DFT results

Within DFT-HSE06, Zn$_\text{Ga}$ in tetragonal La$_{2}$Cu$_{2}$Ga (No. 127) (on 1 of 6 sublattice sites) is found to have a density of states within about 0.4 eV of the Fermi level of 0.613 states/eV per atom.

Within DFT-PBEsol, the (100) surface of NbW2Mo8 (C2/m) (11.2 Å film) is found to have a work function of 4.09 eV.

Neutral v$_\text{Nb}$ in tetragonal YNb$_{2}$Pd$_{9}$ (No. 123) (24-atom supercell, elemental reference states) was studied in optB88-vdW (remark: doubtful: it includes the strain energy of another functional's geometry), where its formation energy equals 0.90 eV.

Ti3Fe8Pt (P3m1) was studied in DFT-r2SCAN (remark: doubtful), where its lattice constant a equals 4.823 Å and its lattice constant c equals 7.833 Å.

tetragonal Y$_{5}$ScIn$_{2}$N$_{2}$ (No. 139) was studied in PET-MAD-S 1.6 (machine-learned potential), where its volume equals 21.7 Å³ per atom.

Within PET-OMat-S (machine-learned potential), tetragonal YbRu$_{2}$Si$_{2}$ (No. 139) is found to have a formation energy of -0.87 eV per atom.

Ga$_\text{Zn}$ (site 1 of 3) in orthorhombic Ba$_{2}$PdZn$_{4}$Ge$_{3}$ (No. 21) (on 1 of 12 sublattice sites) was studied in DFT-PBEsol, where its substitution energy equals -0.14 eV.

Within DFT-PBEsol, a neutral Sc vacancy (13-fold site) in Sc3Co2Ga (P4/mmm) (24-atom cell) (remark: doubtful) is found to have a net spin moment of the cell of 1.645 μB.

Within DFT (LDA), TiNi5 (Cmmm) (remark: doubtful: it includes the strain energy of another functional's geometry) is found to have a formation energy of -0.33 eV per atom.

trigonal ZrNb$_{2}$MoN$_{4}$(11-20) (No. 156) (6.0-Å-thick slab) was studied in DFT-PBEsol, where its density of states within about 0.2 eV of the Fermi level equals 0.605 states/eV per atom.

2H-barium nickel trioxide(11-20) (No. 194) (11.2-Å-thick slab) was studied in DFT-r2SCAN, where its ionization potential equals 5.03 eV.

Within DFT-PBEsol, neutral C$_\text{i}$ in triclinic Sc$_{3}$Se (No. 1) (32-atom simulation cell) (remark: doubtful: it relaxed to a cell whose proportions differ from the given one's by over 8%) is found to have a density of states within about 0.4 eV of the Fermi level of 1.075 states/eV per atom.

Within HSE12+SOC, orthorhombic Cs$_{2}$PdS$_{2}$(100) (No. 36) (5.5-Å-thick slab) is found to have an electron affinity of 2.02 eV.

monoclinic Cu$_{4}$Cd$_{2}$Si$_{2}$TeSe$_{7}$ (No. 8) was studied in DFT-r2SCAN, where its formation energy equals -0.34 eV per atom.

Within PET-OMat-S (machine-learned potential), neutral v$_\text{La}$ in orthorhombic La$_{2}$Ir$_{3}$ZnGe$_{4}$ (No. 21) (30-atom supercell, elemental reference states) is found to have a formation energy of 3.99 eV.

Within DFT-PBEsol, Pt$_\text{Ag}$ (5-fold site) in trigonal disilver hydrogen phosphate (Ag$_{2}$HPO$_{4}$) (No. 151) (on 1 of 6 sublattice sites) (remark: doubtful: the moment doesn't fit the electron count, so bands are partly filled on this k-mesh) is found to have a net spin moment of the cell of 0.800 μB and a largest spin moment on one atom of 0.170 μB.

Within rev-vdW-DF2, monoclinic Ir$_{2}$Cu$_{3}$Al$_{5}$ (No. 12) is found to have a density of states within about 0.4 eV of the Fermi level of 0.307 states/eV per atom.

Within PET-OMat-S (machine-learned potential), hexagonal Hf$_{3}$Pd$_{3}$BiSb$_{2}$ (No. 189) (remark: doubtful: the cell and its end members may not have kept one structure) is found to have an energy of mixing from HfPdSb and HfPdBi in the P-62m structure of -13.72 meV/atom.

tetragonal GdDyV$_{2}$O$_{8}$ (No. 119) was studied in PBE0 (remark: doubtful: it includes the strain energy of another functional's geometry), where its energy of mixing from GdVO4 and DyVO4 in the I41/amd structure equals -7.798 meV/atom.

Within DFT-PBEsol, Zr$_\text{Ta}$ (site 3 of 4) in trigonal Ta$_{2}$WAlC$_{2}$ (No. 156) (on 1 of 16 sublattice sites) (remark: doubtful: the cells may differ in a second way, such as a distortion that only some of them made, so their differences needn't come from the stated change) is found to have a substitution energy of -0.54 eV.

Rh3Co2Ru2Ti (Pmm2) was studied in PET-OMat-S (machine-learned potential), where its bulk modulus equals 209 GPa.

HfCu2Si2 (I4/mmm) was studied in DFT-r2SCAN, where its density of states within about 0.2 eV of the Fermi level equals 0.217 states/eV per atom.

orthorhombic YRuO$_{3}$(001) (No. 62) (10.2-Å-thick slab) was studied in DFT-r2SCAN (remark: doubtful: a missing or small moment may come from starting with too little spin, or none), where its net magnetic moment equals 0.20 μB per atom.

Within DFT-HSE06, monoclinic MgHg$_{2}$SeTe$_{2}$(010) (No. 8) (4.5-Å-thick slab) is found to have an ionization potential of 5.92 eV.